First-principles data

compound; space group; case; theory; remark; result
K2ZrSi3O9; P63/m; Al on Zr's site; r2SCAN with HSE06 band edges; further charges may be stable; "unpaired electrons (charge 0) 1; unpaired electrons (charge -1) 0.00"
CdCN2; R-3m; Ag_Cd defect; r2SCAN with HSE06 band edges; further charges may be stable; "unpaired electrons (charge 0) 1; unpaired electrons (charge -1) 0.00"
InGaS3 (indium gallium sulfide); Cmc2_1; Ga_In defect; r2SCAN+rVV10 with HSE06 band edges; -; "unpaired electrons (charge +2) 0.00; unpaired electrons (charge +1) 1; unpaired electrons (charge 0) 0.00"
C; Fd-3m; N_C–Al_C center; HSE06; -; "net spin moment (charge +1) 1 μB; net spin moment (charge 0) 0 μB; net spin moment (charge -1) 1 μB; net spin moment (charge -2) 0 μB"
SnS2O6F2; P2_1/c; (0 1 0) facet, terminated by 2 O, with S, OF and OF beneath, from the bulk band edges; HSE06; -; electron affinity 3.32 eV
CuAu-I ordered In0.5Ga0.5As; P-4m2; Zn_Ga–S_As center, ordered alloy; r2SCAN; -; binding energy (positive if they attract) (S_As(+1) + Zn_Ga(-1) → S_As–Zn_Ga(0)) 0.50 eV
ordered MgGe0.5Si0.5N2; Pmn2_1; Ge_Si defect, at the chemical potential limit most favorable to the defect; r2SCAN with HSE06 band edges; -; formation energy with Fermi level in mid gap 0.06 eV
Ta4SiTe4; Pbam; -; r2SCAN+rVV10; -; theoretical band gap 0.00 eV
La3AgSiS7; P63; Zr on La's site; r2SCAN with HSE06 band edges; further charges may be stable; "transition level above valence band (+1/0) 2.11 eV; transition level below conduction band (+1/0) 0.69 eV"
HfSiO4; I4_1/amd; V_Si–Ti_Hf center; PBE0; "Ti_Hf–v_Si can rearrange into a lower defect; v_Si can rearrange into a lower defect"; "binding energy (positive if they attract) (Ti_Hf(0) + v_Si(-1) → Ti_Hf–v_Si(-1)) 0.87 eV; binding energy (positive if they attract) (Ti_Hf(0) + v_Si(-3) → Ti_Hf–v_Si(-3)) 1.30 eV"
Re3S4Br; P21/c; (011) surface, ending in Br over S, from the bulk band edges; HSE06; -; electron affinity 4.44 eV
Nb2B3 (niobium boride); Cmcm; (1 3 1) facet, B-terminated, with B and Nb beneath; r2SCAN; -; outer atoms move out from slab middle (B) -0.09 Å
IrSbAs; P2_1/c; V_As defect, at the chemical potential limit most favorable to the defect; r2SCAN with HSE06 band edges; further charges may be stable; "formation energy with Fermi level at valence band top (charge 0) 2.80 eV; formation energy with Fermi level at valence band top (charge -1) 2.93 eV"
MgAg2In intermetallic; Fm-3m; (1 1 1) facet, terminated by half a plane of Ag, with Mg beneath; r2SCAN; -; work function 3.85 eV
BaPTe3; P2_1/c; neutral V_P defect, P-rich chemical potentials; r2SCAN+rVV10; -; formation energy 1.39 eV
bixbyite Y2O3; -; Zr_Y–Si_Y center; HSE06; -; "metastable transition level above valence band (+2/+1) 4.73 eV; metastable transition level below conduction band (+2/+1) 0.92 eV; metastable transition level above valence band (+1/0) 3.94 eV; metastable transition level below conduction band (+1/0) 1.72 eV"